DFT results

Calculations on Ge2SiN4 (I-42d) ([001] axis strained by +2%, remaining dimensions unchanged) with GW (G₀W₀@r2SCAN) yield an E_onset (α = 10 μm⁻¹) of 5.844 eV, a reflectivity at 589 nm of 13.08 %, a n(589 nm) of 2.133, an extinction coefficient κ (λ = 589 nm) of 0.000, a n(193 nm) of 2.621 and an extinction coefficient κ (λ = 193 nm) of 0.239.
With r2SCAN, we obtain for tin dioxide (SnO2) (I4/m) an electron band mass of 0.31 mₑ. Experimentally, SnO2 (P42/mnm) has an electron mass of 0.3 m_e (density-of-states).